Calculations on the reaction O-H* + O-La(OH)2* → (O)2La(OH)* + H2O (condensation; following O-H* + LaCp3 → O-La(C5H5)2* + CpH and then O-La(C5H5)2* + H2O → O-La(C5H5)(OH)* + CpH and then O-La(C5H5)(OH)* + H2O → O-La(OH)2* + CpH; the grafted La is bonded to two O and three OH of the surface) on OH-terminated amorphous SiO2 (4.1 OH nm⁻²) (1.45 nm² supercell) with HSE06-D3(BJ)//r2SCAN+rVV10 with a ωB97M-V cluster correction (remark: not checked against measurements; one patch of a glass that a learned potential made; other bonds change too) yield an E_des of the gas-phase product of 0.94 eV.